Simulation summary

Cu<sub>4</sub>Ge<sub>2</sub>S<sub>2</sub>Te<sub>3</sub>Se in P1 by DFT-LDA (remark: doubtful: it includes the strain energy of another functional's geometry) => mixing energy relative to Cu<sub>2</sub>GeSSe<sub>2</sub> and Cu<sub>2</sub>GeSTe<sub>2</sub> in the Imm2 structure 6.806 meV atom⁻¹